With B2GP-PLYP-D3(BJ)//ωB97X-D3(BJ), we obtain for the formation of the GeCl2I⁺/I⁻ ion pair in electron collisions with free GeCl2I2 molecules (remark: not checked against measurements) a 0 K thermochemical threshold energy of 7.64 eV.

With CCSD(T)//ωB97X-D3(BJ), we obtain for the formation of the SFCl⁺/F⁻ ion pair in electron collisions with free SF2Cl molecules (remark: not checked against measurements) a 0 K thermochemical threshold energy of 8.37 eV.

With PBE0-D3(BJ)//ωB97X-D3(BJ), we obtain for the gas-phase dissociative ionization e⁻ + ZnMe(NC4H8) → ZnMe + NC4H8⁺ (rearranged) + 2 e⁻ (ligand: pyrrolidino) (remark: not checked against measurements) a 0 K thermochemical threshold energy of 8.05 eV.

Calculations on the gas-phase dissociative ionization e⁻ + SiH2(OMe2) → SiH(OMe2)⁺ + H + 2 e⁻ with PBE0-D3(BJ)//ωB97X-D3(BJ) (remark: not checked against measurements) yield a 0 K thermochemical threshold energy of 9.20 eV.

With B2GP-PLYP-D3(BJ)//ωB97X-D3(BJ), we obtain for the gas-phase ion-pair formation e⁻ + InMe2F → InMeF⁺ + CH3⁻ + e⁻ (remark: not checked against measurements) a 0 K thermochemical threshold energy of 9.82 eV.

With PBE0-D3(BJ)//ωB97X-D3(BJ), we obtain for the gas-phase ion-pair formation e⁻ + CH2FCH=CH2 → CH2FCHCH⁺ (rearranged) + H⁻ + e⁻ (parent molecule: 3-fluoropropene) (remark: not checked against measurements) a 0 K thermochemical threshold energy of 11.96 eV.

Calculations on the gas-phase ion-pair formation e⁻ + n-C3F7OCF=CF2 → CF2CFOCF2CF2⁺ (rearranged) + CF3⁻ + e⁻ (parent molecule: perfluoro(propyl vinyl ether)) with ωB97M-V//ωB97X-D3(BJ) (remark: not checked against measurements) yield a 0 K thermochemical threshold energy of 10.17 eV.

Calculations on the gas-phase electron-impact dissociative ionization e + HfF2Cl → HfFCl⁺ + F + 2e with PBE0-D3(BJ)//ωB97X-D3(BJ) (remark: not checked against measurements) yield a 0 K thermochemical threshold energy of 14.22 eV.

With r²SCAN-D4//ωB97X-D3(BJ), we obtain for the gas-phase dissociative electron attachment e⁻ + ZrCpCl2 → ZrCl2 + Cp⁻ (remark: not checked against measurements) a 0 K thermochemical threshold energy of 2.89 eV.

With r²SCAN-D4//ωB97X-D3(BJ), we obtain for the gas-phase ion-pair process e⁻ + Rh(CO)(PF3) → Rh(CO)⁺ + PF3⁻ + e⁻ (remark: not checked against measurements) a 0 K thermochemical threshold energy of 9.95 eV.

Calculations on the dissociative attachment process e + WF2 → F + WF⁻ in the gas phase with B2GP-PLYP-D3(BJ)//ωB97X-D3(BJ) (remark: not checked against measurements; a ground state's spin is unsure) yield a 0 K thermochemical threshold energy of 5.30 eV.

With B2GP-PLYP-D3(BJ)//ωB97X-D3(BJ), we obtain for the gas-phase dissociative electron attachment e⁻ + In(CH2SiMe3)Cl2 → InCl2⁻ + CH2SiMe3 (remark: not checked against measurements) a 0 K thermochemical threshold energy of -0.56 eV.

Calculations on dissociative electron attachment to gas-phase SiH2Cl2 yielding Cl⁻ and SiH2Cl with ωB97M-V//ωB97X-D3(BJ) (remark: not checked against measurements) yield a 0 K thermochemical threshold energy of 1.19 eV.

With ωB97M-V//ωB97X-D3(BJ), we obtain for the gas-phase dissociative electron attachment e⁻ + SiEt2Cl2 → SiEtCl2 + C2H5⁻ (remark: not checked against measurements) a 0 K thermochemical threshold energy of 4.12 eV.

Calculations on the gas-phase ion-pair formation e⁻ + GeMe3(vinyl) → GeMe2(vinyl)⁺ + CH3⁻ + e⁻ with r²SCAN-D4//ωB97X-D3(BJ) (remark: not checked against measurements) yield a 0 K thermochemical threshold energy of 9.52 eV.

With ωB97M-V//ωB97X-D3(BJ), we obtain for the PF + H⁺ + 2e⁻ channel in the electron ionization of gas-phase PHF (remark: not checked against measurements) a 0 K thermochemical threshold energy of 16.57 eV.

Calculations on the Ru(CO)3⁻ + C2H4 channel of dissociative attachment to Ru(C2H4)(CO)3 in the gas phase with PBE0-D3(BJ)//ωB97X-D3(BJ) (remark: not checked against measurements) yield a 0 K thermochemical threshold energy of -0.25 eV.

Calculations on the gas-phase dissociative ionization e⁻ + Nb(NEt2)3 → Nb(NEt2)2⁺ (rearranged) + NEt2 + 2 e⁻ with ωB97M-V//ωB97X-D3(BJ) (remark: not checked against measurements) yield a 0 K thermochemical threshold energy of 8.78 eV.

Calculations on the gas-phase dissociative electron attachment e⁻ + MoCp(OH) → MoCp + OH⁻ with PBE0-D3(BJ)//ωB97X-D3(BJ) (remark: not checked against measurements) yield a 0 K thermochemical threshold energy of 3.65 eV.

With B2GP-PLYP-D3(BJ)//ωB97X-D3(BJ), we obtain for the gas-phase dissociative electron attachment e⁻ + GeCl3(NEt2) → GeCl2(NEt2)⁻ + Cl (remark: not checked against measurements) a 0 K thermochemical threshold energy of 0.78 eV.

With B2GP-PLYP-D3(BJ)//ωB97X-D3(BJ), we obtain for the gas-phase dissociative electron attachment e⁻ + triazole → C2H2N3 (SMILES C1=NC=N[N]1) + H⁻ (parent molecule: 1,2,4-triazole) (remark: not checked against measurements) a 0 K thermochemical threshold energy of 4.14 eV.

Calculations on the gas-phase dissociative ionization e⁻ + BH2(iPr) → BH(iPr)⁺ (rearranged) + H + 2 e⁻ with ωB97M-V//ωB97X-D3(BJ) (remark: not checked against measurements) yield a 0 K thermochemical threshold energy of 10.96 eV.

With B2GP-PLYP-D3(BJ)//ωB97X-D3(BJ), we obtain for the gas-phase dissociative ionization e⁻ + Mo(Me-amd) → Mo⁺ + Me-amd + 2 e⁻ (Me-amd: N,N'-dimethylacetamidinato) (remark: not checked against measurements) a 0 K thermochemical threshold energy of 9.87 eV.

With ωB97M-V//ωB97X-D3(BJ), we obtain for the dissociative attachment process e + GeCl(OH)3 → Cl + Ge(OH)3⁻ in the gas phase (remark: not checked against measurements) a 0 K thermochemical threshold energy of 1.55 eV.

Calculations on the FeI(CO) + I⁺ + 2e⁻ channel in the electron ionization of gas-phase FeI2(CO) with B2GP-PLYP-D3(BJ)//ωB97X-D3(BJ) (remark: not checked against measurements; includes a large, rough spin-orbit shift) yield a 0 K thermochemical threshold energy of 12.21 eV.

With ωB97M-V//ωB97X-D3(BJ), we obtain for the formation of the TaFCl3⁺/Cl⁻ ion pair in electron collisions with free TaFCl4 molecules (remark: not checked against measurements) a 0 K thermochemical threshold energy of 7.49 eV.

With r²SCAN-D4//ωB97X-D3(BJ), we obtain for the gas-phase ion-pair formation e⁻ + InF3(SMe2) → InF3⁻ + Me2S⁺ + e⁻ (remark: not checked against measurements) a 0 K thermochemical threshold energy of 7.18 eV.

With PBE0-D3(BJ)//ωB97X-D3(BJ), we obtain for the gas-phase ion-pair formation e⁻ + SiCl(OMe)3 → Si(OMe)3⁺ + Cl⁻ + e⁻ (remark: not checked against measurements) a 0 K thermochemical threshold energy of 7.70 eV.

Calculations on the gas-phase ion-pair formation e⁻ + Te(OH)(OEt) → Te(OH)⁻ + OEt⁺ (rearranged) + e⁻ with CCSD(T)//ωB97X-D3(BJ) (remark: not checked against measurements) yield a 0 K thermochemical threshold energy of 6.96 eV.

With CCSD(T)//ωB97X-D3(BJ), we obtain for the NH2⁻ + TaO(NH2)2 fragmentation channel in DEA to gaseous TaO(NH2)3 (remark: not checked against measurements) a 0 K thermochemical threshold energy of 3.69 eV.

With r²SCAN-D4//ωB97X-D3(BJ), we obtain for the gas-phase dissociative ionization e⁻ + InMe(NMe2) → In(NMe2)⁺ + CH3 + 2 e⁻ (remark: not checked against measurements) a 0 K thermochemical threshold energy of 7.52 eV.

Calculations on the gas-phase dissociative electron attachment e⁻ + W(tBu)F5 → W(tBu)F4⁻ + F with r²SCAN-D4//ωB97X-D3(BJ) (remark: not checked against measurements) yield a 0 K thermochemical threshold energy of 2.89 eV.